Calculated properties

Q: What does r²SCAN+rVV10 give for the tin telluride SnTe (#156)?
A: The mean density of states in a window of roughly ±0.2 eV centred on EF is 0.107 states/eV per atom.

Task: estimate the MS-PBEl result for the titanium nitride Ti6N (#162) (+1.5% biaxial strain in the (0001) plane).
Answer: mean density of states in a window of roughly ±0.2 eV centred on EF 0.759 states/eV per atom, strain energy 5.957 meV atom⁻¹ and ⟨σ∥⟩ (tension positive) 4.024 GPa

Task: estimate the MS-PBEl result for RuAl5 intermetallic (#10).
Answer: mean density of states in a window of roughly ±0.2 eV centred on EF 0.388 states/eV per atom

Q: What does r²SCAN+rVV10+SOC give for the iron gallium silicide FeGa2Si (#194) (-2.4% biaxial strain in the (0001) plane)?
A: The mean density of states in a window of roughly ±0.2 eV centred on EF is 0.366 states/eV per atom, the strain energy is 20.29 meV atom⁻¹ and the ⟨σ∥⟩ (tension positive) is -10.71 GPa.

Task: estimate the MS-B86bl result for MnFe2In intermetallic (#225) (remark: not the ground state).
Answer: mean density of states in a window of roughly ±0.2 eV centred on EF 1.010 states/eV per atom, average Fermi velocity 2.523 10⁵ m/s, spin polarisation near the Fermi level -46.39 % and maximum local spin moment 2.788 μ_B

Task: estimate the LDA result for CaPd2Sn (P4/mmm).
Answer: mean density of states in a window of roughly ±0.2 eV centred on EF 0.343 states/eV per atom and average Fermi velocity 6.820 10⁵ m/s

Q: What does GGA-PBEsol give for the hafnium tungsten niobium carbide HfWNb2C4 (#47)?
A: The mean density of states in a window of roughly ±0.2 eV centred on EF is 0.329 states/eV per atom, the G_VRH is 212.1 GPa, the E_VRH is 520.7 GPa, the Poisson's ratio (Voigt–Reuss–Hill average) is 0.228, the polycrystalline longitudinal sound velocity is 7.327 km/s and the vt (polycrystal) is 4.351 km/s.

Q: What does PBEsol+SOC give for the lanthanum manganese iron silicide LaMnFeSi2 (#119)?
A: The mean density of states in a window of roughly ±0.2 eV centred on EF is 0.555 states/eV per atom, the maximum local spin moment is 2.900 μ_B and the largest orbital moment magnitude on any atom is 0.028 μ_B.

Q: What does GGA-PBEsol give for InZn intermetallic (#141) (on the lattice of InSn)?
A: The mean density of states in a window of roughly ±0.2 eV centred on EF is 0.470 states/eV per atom, the average Fermi velocity is 12.43 10⁵ m/s, the ħω_p (directional average) is 8.886 eV, the Drude plasma frequency for light polarized in the basal plane is 9.193 eV, the Drude plasma frequency for light polarized along c is 8.239 eV and the ρ0λ averaged over transport directions is 8.275 10⁻¹⁶ Ω m².

Task: estimate the v2-sregTM result for SnSeTe (P3m1).
Answer: mean density of states in a window of roughly ±0.2 eV centred on EF 0.555 states/eV per atom and average Fermi velocity 6.359 10⁵ m/s

Task: estimate the GGA-PBEsol result for HfNb2Pt (P42/mmc).
Answer: mean density of states in a window of roughly ±0.2 eV centred on EF 0.718 states/eV per atom, G_VRH 93.38 GPa, E_VRH 242.7 GPa, stiffness matrix element C11 395.7 GPa, stiffness matrix element C12 125.8 GPa and stiffness matrix element C13 104.0 GPa

Task: estimate the HSE06 result for Ru7Al intermetallic (#225).
Answer: mean density of states in a window of roughly ±0.2 eV centred on EF 1.042 states/eV per atom

Task: estimate the r²SCAN result for MnIrTe (F-43m).
Answer: mean density of states in a window of roughly ±0.2 eV centred on EF 0.438 states/eV per atom, average Fermi velocity 5.133 10⁵ m/s, spin polarisation near the Fermi level 79.56 %, G_VRH 31.69 GPa, E_VRH 87.85 GPa and stiffness matrix element C11 166.9 GPa

Q: What does vdW-DF-cx give for TiNiPtAl intermetallic (#216) (at 8 GPa)?
A: The mean density of states in a window of roughly ±0.2 eV centred on EF is 0.820 states/eV per atom and the average Fermi velocity is 3.016 10⁵ m/s.

Task: estimate the rMS-RPBEl result for W2MoSi6 (Fmmm).
Answer: mean density of states in a window of roughly ±0.2 eV centred on EF 0.072 states/eV per atom

Task: estimate the rev-vdW-DF2 result for S3 Se1 Sn1 W1 (#156).
Answer: mean density of states in a window of roughly ±0.2 eV centred on EF 0.315 states/eV per atom

Task: estimate the LAK result for ScZrRuFe intermetallic (#216) (-1.5% biaxial strain in the (001) plane).
Answer: mean density of states in a window of roughly ±0.2 eV centred on EF 0.445 states/eV per atom and average Fermi velocity 6.099 10⁵ m/s

Task: estimate the r²SCAN result for hcp Mg (P63/mmc).
Answer: mean density of states in a window of roughly ±0.2 eV centred on EF 0.361 states/eV per atom, average Fermi velocity 9.310 10⁵ m/s, ħω_p (directional average) 7.350 eV, Drude plasma frequency for light polarized in the basal plane 7.195 eV, Drude plasma frequency for light polarized along c 7.652 eV and ρ0λ averaged over transport directions 10.39 10⁻¹⁶ Ω m²

Q: What does LDA give for B4 In1 N3 P2 (#8)?
A: The mean density of states in a window of roughly ±0.2 eV centred on EF is 0.125 states/eV per atom.

Task: estimate the r²SCAN+rVV10 result for SrMgTiPt2 intermetallic (#119).
Answer: mean density of states in a window of roughly ±0.2 eV centred on EF 0.794 states/eV per atom

Q: What does HSE12s give for Rh3Zn2In intermetallic (#123)?
A: The mean density of states in a window of roughly ±0.2 eV centred on EF is 0.294 states/eV per atom.

Task: estimate the rev-vdW-DF2 result for Sc2CuGa (P4/mmm).
Answer: mean density of states in a window of roughly ±0.2 eV centred on EF 0.922 states/eV per atom

Task: estimate the r²SCAN result for ScAlGe (P-62m).
Answer: mean density of states in a window of roughly ±0.2 eV centred on EF 0.391 states/eV per atom

Q: What does r²SCAN+D3(BJ)+SOC give for GaAl3N2P2 (Cmm2)?
A: The mean density of states in a window of roughly ±0.2 eV centred on EF is 0.075 states/eV per atom.

Task: estimate the v2-sregTM result for Hf2 S3 Te3 Zr1 (#156).
Answer: mean density of states in a window of roughly ±0.2 eV centred on EF 0.260 states/eV per atom

Task: estimate the optB86b-vdW result for W2Au3Zn intermetallic (#123).
Answer: mean density of states in a window of roughly ±0.2 eV centred on EF 0.598 states/eV per atom

Task: estimate the PBEsol+SOC result for the thallium vanadium fluoride Tl2VF6 (#225) (+1.6% uniaxial strain along [111], other dimensions held) (remark: doubtful: the average over energy may be far from the value at the Fermi level itself, and can even change the other way).
Answer: mean density of states in a window of roughly ±0.2 eV centred on EF 0.868 states/eV per atom

Q: What does LDA give for Ni5ZnAl2 intermetallic (#65)?
A: The mean density of states in a window of roughly ±0.2 eV centred on EF is 0.293 states/eV per atom.

Task: estimate the revTPSS result for V2Ru (I4/mmm).
Answer: mean density of states in a window of roughly ±0.2 eV centred on EF 0.717 states/eV per atom and average Fermi velocity 4.241 10⁵ m/s

Q: What does HISS+SOC give for MoRu2 intermetallic (#139)?
A: The mean density of states in a window of roughly ±0.2 eV centred on EF is 1.007 states/eV per atom and the average Fermi velocity is 4.879 10⁵ m/s.

Task: estimate the PBEsol+SOC result for the copper carbide Cu2C (#225).
Answer: mean density of states in a window of roughly ±0.2 eV centred on EF 0.495 states/eV per atom and average Fermi velocity 6.742 10⁵ m/s

Task: estimate the HSE06 result for HfPb intermetallic (#63).
Answer: mean density of states in a window of roughly ±0.2 eV centred on EF 0.422 states/eV per atom and average Fermi velocity 3.923 10⁵ m/s